* Sr2NiMoO6 (I4/m), neutral Mo-on-Ni antisite, 40-atom cell: PBEsol net spin moment of the cell 7.998 μB, largest spin moment on one atom 1.511 μB
* ordered Mg<sub>0.8</sub>Zn<sub>0.2</sub>O (#166), oxygen-site chlorine (Cl<sub>O</sub>) (site 3 of 3), 1-in-20 replacement: HSEsol (remark: doubtful) net spin moment of the cell 0.500 μB, largest spin moment on one atom 0.073 μB
* Mo1 S1 Te1, tellurium-site bismuth (Bi<sub>Te</sub>) in a sheet, 1-in-12 replacement: PBEsol (remark: doubtful) net spin moment of the cell 0.493 μB, largest spin moment on one atom 0.066 μB
* Al1 Ga2 P3 (#156), neutral copper interstitial defect (Cu<sub>i</sub>), 24-atom supercell: PBE+U (remark: doubtful) net spin moment of the cell 0.081 μB, largest spin moment on one atom 0.009 μB
* PdF2-type MgF<sub>2</sub>, fluorine-site sulfur (S<sub>F</sub>), 1-in-16 replacement: revPBE net spin moment of the cell 1 μB, largest spin moment on one atom 0.705 μB
* ordered LiTa<sub>0.5</sub>Nb<sub>0.5</sub>O<sub>3</sub> (#146), lithium-site manganese (Mn<sub>Li</sub>) (site 1 of 2), 1-in-8 replacement: PBEsol (remark: doubtful: the moment doesn't fit the electron count, so bands are partly filled on this k-mesh) net spin moment of the cell 5.258 μB, largest spin moment on one atom 4.303 μB
* Hf1 N8 Si5 (#82), neutral nitrogen monovacancy (V<sub>N</sub>) (next to 2 Si), 28-atom supercell: TPSS net spin moment of the cell 1 μB, largest spin moment on one atom 0.163 μB
* Mg2SnSiN4 (I-4), neutral N interstitial, 32-atom cell: r2SCAN net spin moment of the cell 1 μB, largest spin moment on one atom 0.417 μB